Calculated properties

hexagonal La2O3(0001) hydroxylated to 10.0 OH/nm², reaction O-H* + O-AlMeCl* → (O)2AlCl* + CH4 (later ligand exchange; following O-H* + AlMe2Cl → O-AlMeCl* + CH4; the grafted Al is bonded to one O and one OH of the surface), 1.20 nm² supercell by r²SCAN+rVV10 → QTAIM (Bader) charge of the reacting O atom at the transition state -1.48 e, QTAIM (Bader) charge of the reacting H atom at the transition state 0.37 e, QTAIM (Bader) charge of the reacting Al atom at the transition state 2.51 e, QTAIM (Bader) charge of the reacting C atom at the transition state -0.56 e